DFT results

the gas-phase abstraction Ti(CH3)Cl3 + Cl → Ti(CH2)Cl3 + HCl by ωB97X-D3(BJ) → ΔS_rxn at 298 K and 1 bar 48.4 J/(mol K), ΔZPE of reaction -16.4 kJ/mol
gas-phase proton-transfer reaction Sn(CH₃)₂(OH)₂ + H₂O → Sn(CH₃)(OH)₃ + CH₄ by ωB97X-D3(BJ) → ΔS_rxn at 298 K and 1 bar -15.5 J/(mol K), ΔZPE of reaction 1.5 kJ/mol
homogeneous gas-phase step Rh(Me-amd)(CO)₂ + OH ⟶ Rh(CH₃NC(CH₂)NCH₃)(CO)₂ + H₂O, with Me-amd = N,N'-dimethylacetamidinate, Me-amd: N,N'-dimethylacetamidinate by ωB97X-D3(BJ) → ΔS_rxn at 298 K and 1 bar 3.2 J/(mol K)
gas-phase protolysis Ni(tmeda)Cl2 + CH3CH(CH3)OH → Ni(CH3CH(CH3)O)(tmeda)Cl + HCl, tmeda: tetramethylethylenediamine by ωB97X-D3(BJ) → ΔS_rxn at 298 K and 1 bar -38.6 J/(mol K), ΔZPE of reaction -13.3 kJ/mol